Computed values

Crystal	Symmetry	System	Functional	Remark	Result
gaseous BFBr2	-	name: dibromofluoroborane	PBE0-D3(BJ)//ωB97X-D3(BJ)	not checked against measurements	adiabatic electron affinity (EA_a) 0.59 eV; anion vertical detachment energy 2.04 eV
HfO2	Pca21	Cd on Hf's site, with the pure elements as reservoirs	r2SCAN with HSE06 band edges	not checked against measurements	defect formation energy with E_F halfway between the VBM and CBM 7.38 eV; most stable charge state with the Fermi level at midgap -2 e
Si_3≡C• defect near the interface of SiO₂ on the polar faces of 4H-SiC	-	0.8 Å into the 4H-SiC from interface 2, the C face, (000-1), of 4H-SiC against SiO2, total charge +1, reaction: C-H + H on an anion → bare C + H2	r²SCAN	one path at one site in one model; only H's modes are counted; the same calculation in HSE06 missed its lab check	ZPE correction to the forward barrier (H) -0.203 eV; zero-point energy of the transition state minus that of the reactant state, with deuterium -0.143 eV; ZPVE correction to the reverse reaction barrier with H 0.041 eV; ZPE correction to the reverse activation energy (D) 0.029 eV; ΔZPE of reaction for H -0.243 eV; ΔZPE of reaction for D -0.172 eV
β-Si3N4(0001) with 6.0 OH and 6.0 NH per nm², carrying the product of O-H* + Ru(tmm)(CO)3 → O-Ru(CO)3(tmm·H)*	-	reaction Ru(CO)3(tmm·H)* + H2 → RuH(CO)3* + tmm·H2, 1.50 nm² cell, gas at 10 Pa	transition-state theory on optB88-vdW//r2SCAN+rVV10	not checked against measurements; the slab has a lower form; with estimated vibrations	log10 of the net rate per site in s⁻¹ at 150 °C, for this reaction in the absence of competing ones -11.3; log10 of the net rate per site in s⁻¹ at 250 °C, for this reaction in the absence of competing ones -8.6; log10 of the net rate per site in s⁻¹ at 350 °C, for this reaction in the absence of competing ones -6.8; log10 of the net rate per site in s⁻¹ at 450 °C, for this reaction in the absence of competing ones -5.4
amorphous SiC:H with a hydrogen content of 42 at.% (simulation cell Si₄₀C₄₄H₆₀)	-	one triplet O2 molecule, at one cell's lowest site, centred 2.92 Å from the nearest atom of the undisturbed glass, closest contact O to H 2.63 Å	rev-vdW-DF2 on r2SCAN+rVV10 geometries	not checked against measurements; the glass is a bond-switching model; the search can miss sites where the gas takes an electron or reacts	energy of solution from the gas phase (negative if energetically favourable) -0.33 eV
ordered Hf₀.₅Zr₀.₅O₂	Cmmm, no. 65	Au substitutional on Hf	DD-RSH-CAM	a further charge may be stable	q_max (stable charge states) 1 e; lowest charge state that is stable -3 e
LuAgPb	P6̄2m, no. 189	r2SCAN structure	r²SCAN	-	mean Fermi velocity v_F 4.57 ×10⁵ m/s
gas-phase dissociative ionization e⁻ + Ti(CF3)(OMe)3 → Ti(OMe)3⁺ + CF3 + 2 e⁻	-	-	ωB97M-V//ωB97X-D3(BJ)	not checked against measurements	thermodynamic energy threshold E_thr at 0 K 9.35 eV
Cl_O in amorphous In-Ga-Zn-O (In:Ga:Zn = 5:1:6)	-	at an O site originally bonded to Ga at 1.87 Å, Zn at 2.02 Å, Zn at 2.10 Å, Zn at 2.14 Å	HISS	a learned potential made the glass; not checked against measurements; one site in one model; may include the glass's own relaxation	(1-/1+) CTL below the CBM -0.69 eV
MoF₃ adspecies on the Si termination of tetragonal MoSi₂(112)	-	-	detailed balance with unit sticking on optB88-vdW//rev-vdW-DF2	the same calculation in rev-vdW-DF2 missed its lab check on binding energies	log10 of the desorption rate constant in s⁻¹ at 200 °C -17.3; log10 of the desorption rate constant in s⁻¹ at 300 °C -11.1; log10 of the desorption rate constant in s⁻¹ at 400 °C -6.8
Ca₂Ni₁₂As₇	P6̄, no. 174	r2SCAN structure	LAK + Boltzmann transport with a constant relaxation time	the same calculation in r2SCAN missed its lab check on Hall coefficients for a constant mean free path; the mean Hall coefficient's sign depends on the scattering that is assumed; so anisotropic that a polycrystal's value can lie far from the mean	initial slope dρ_H/dB of the ordinary Hall resistivity for B ∥ a at 295 K (negative if electron-like) 2.00 ×10⁻¹⁰ m³/C; normal Hall coefficient at 295 K in a weak magnetic field parallel to c (negative for n-type conduction) -4.07 ×10⁻¹⁰ m³/C; 295 K ordinary Hall coeff. (low field, avg. over directions, − for electrons, + for holes) -0.020 ×10⁻¹⁰ m³/C
(2×1)-reconstructed Si(100) surface with each dimer atom capped by one H	-	N atom (in FN; bonded to F, and to 2 Si of the surface) of reacted NF3 (split into FN (on Si) and 2 × F (on Si)), coverage 0.85 per nm²	PBEsol ΔSCF on r2SCAN+rVV10 geometries	not checked against measurements; other products may be lower; less sure, as electrons probably drifted into a level that the hole pulls down	ΔBE(N 1s) vs. gas-phase NF₃ (reference N bonded to 3 F) -10.34 eV